DFT results

Crystal & Space group & Method & Remark & Result \\
\hline
chalcopyrite As$_{2}$GeZn & I$\bar{4}$2d & r2SCAN + SOC & The undoped crystal's own electrons and holes change the coefficient by 10 μV/K or more up to 10¹⁹ per cm³ at 900 K, and the second set's often at heavier doping and lower temperature too. Those values hang on the gap, and on giving electrons and holes the same relaxation time. r2SCAN usually makes a gap too narrow. HSE06 gives these bands a gap of 0.96 eV & undoped conductivity over relaxation time (300 K) 2.4e-05 ×10¹⁸ per Ω m s; undoped conductivity over relaxation time (600 K) 0.013 ×10¹⁸ per Ω m s; undoped conductivity over relaxation time (900 K) 0.15 ×10¹⁸ per Ω m s \\
IrSiTe & P21/c & HSE06 + SOC & - & undoped conductivity over relaxation time (best conducting, 900 K) 0.0026 ×10¹⁸ per Ω m s; undoped conductivity over relaxation time (second, 900 K) 0.0015 ×10¹⁸ per Ω m s; undoped conductivity over relaxation time (third, 900 K) 0.0012 ×10¹⁸ per Ω m s \\
orthorhombic AlCuSTe & I2$_{1}$2$_{1}$2$_{1}$ & r2SCAN + SOC & The undoped crystal's own electrons and holes change the coefficient by 10 μV/K or more up to 10¹⁸ per cm³ at 900 K, and the second set's often at heavier doping and lower temperature too. Those values hang on the gap, and on giving electrons and holes the same relaxation time. r2SCAN usually makes a gap too narrow. HSE06 gives these bands a gap of 1.65 eV & undoped conductivity over relaxation time (a, 600 K) 9.4e-05 ×10¹⁸ per Ω m s; undoped conductivity over relaxation time (a, 900 K) 0.0078 ×10¹⁸ per Ω m s; undoped conductivity over relaxation time (b, 600 K) 8.9e-05 ×10¹⁸ per Ω m s; undoped conductivity over relaxation time (b, 900 K) 0.0074 ×10¹⁸ per Ω m s; undoped conductivity over relaxation time (c, 600 K) 8.3e-05 ×10¹⁸ per Ω m s; undoped conductivity over relaxation time (c, 900 K) 0.0067 ×10¹⁸ per Ω m s \\
chalcopyrite As$_{2}$CdSi & - & r2SCAN + SOC & - & undoped conductivity over relaxation time (600 K) 8.6e-05 ×10¹⁸ per Ω m s; undoped conductivity over relaxation time (900 K) 0.0057 ×10¹⁸ per Ω m s \\